Simulation summary

Q: What does r2SCAN give for an O atom (bonded to 1 In, 1 Ga and 2 Zn; 3.04 Å from the defect) at interstitial H (charge -1; as a hydroxyl; nearest metals Ga at 2.3 Å, Zn at 2.6 Å, In at 2.8 Å, In at 2.8 Å and Zn at 2.9 Å) in low-density a-InGaZnO$_4$ (ρ = 5.53 g/cm³) (remark: such values missed their lab check; a learned potential made the glass; it may ionize in a larger cell; metals trap two of the electrons, and in HSE06 such forms are almost never as stable as charge +1; includes a lasting rearrangement of the glass)?
A: The ¹⁷O quadrupolar coupling constant C_Q is -2.70 MHz and the electric-field-gradient (EFG) asymmetry η is 0.70.

Q: What does rev-vdW-DF2 give for the band of the bend of OH bonded to Hf and Si (mixed with the Si-O stretch of O bonded to Hf and Si; the higher in wavenumber of 2 such; one mode per cell) at the reacting site before the step O-H* + (O)2HfCl2* → (O)3HfCl* + HCl (earlier: HfCl4 binds at O-H and loses Cl as HCl, then the grafted group loses Cl as HCl to another O-H) on amorphous SiO$_2$ with a surface OH density of 4.1 nm⁻² (cell area 1.5 nm²) (remark: not checked against measurements; one small patch, and a learned potential made the glass)?
A: The IR band intensity per simulation cell (electric field along the surface normal) is 67 km/mol.